Computed values

We ran PBE0-D3(BJ) on r2SCAN+rVV10 geometries on the reaction Si-O + HF → Si-F + H-O of one molecule with one Si-O bond in amorphous SiOCN (hydrogen content 11 at.%, cell composition Si40O40N18C10H14) (one typical site, d(Si–O) = 1.63 Å, ∠Si–O–Si = 126°, attacked Si coordination 2 O + 1 N + 1 C, leaving O coordination 2 Si) (remark: the same calculation in r2SCAN+rVV10 missed its lab check on reaction energies; the glass is a bond-switching model; the attacked bond doesn't fully break) and found that its reaction energy (from the free gas and the empty glass, negative if favourable) is 0.58 eV. When the reaction W(CO)6 → W(CO)5* + CO* on clean W(110) (1.13 nm² supercell) is calculated with optB88-vdW//r2SCAN+rVV10 (remark: not checked against measurements; other bonds change too), the reaction energy (from the separated reactants to the adsorbed products, with the surface annealed) is -4.89 eV. When the AlH3Cl + ScCl2 → AlH2Cl + ScHCl2 reaction with all species adsorbed on Al/Sc-terminated Al3Sc(111) is calculated with rev-vdW-DF2 (remark: this method puts whole depositions too far uphill), the reaction energy (each species adsorbed separately) is -0.35 eV. When the elementary step RhO(CH2CHCHCH2)* + * → RhO* + CH2CHCHCH2* on Rh(211) is calculated with rev-vdW-DF2 (remark: this method puts whole depositions too far uphill), the reaction energy (each species adsorbed separately) is -0.46 eV.